DFT results

We ran TASK on r2SCAN geometries on 4H-SiC:Sn (P63mc, 1.56% of C sites, [Sn] = 7.6×10²⁰ cm⁻³) (periodic array of neutral dopants, site beside 4 Si (hexagonal), at the undoped r2SCAN lattice, site symmetry 3m, no spin-orbit coupling) (remark: not checked against measurements; another form is close in energy, and other methods may prefer it) and found that its relative conduction band velocity at E_F assuming one electron per dopant (doped over undoped, with the dopant-array band-folding correction) is 1, its spectral weight of the unfolded conduction band at the level corresponding to one electron per dopant is 95 %, its relative Sn weight in conduction-band states at the one-electron-per-dopant filling level is 2.7 % and its replaced-atom character of the undoped conduction band at the energy corresponding to a filling of one electron per dopant is 0.3 %.